[DFT-r2SCAN] Ru at the bcc W Σ9 (114)[1-10] symmetric tilt GB, substituting for W 2.1 Å from the boundary plane, one solute atom per 0.85 nm² (remark: this method missed its lab check): impurity segregation energy with respect to the substitutional position in bulk W (negative = attractive) = -0.99 eV